According to DFT-PBEsol, β-dirubidium oxalate has a formation energy per atom of -1.60 eV/atom.
At the r²SCAN+rVV10 level, Br₄Cs₂Mo in P4/mmm, tetragonal shows a formation energy per atom of -1.37 eV/atom.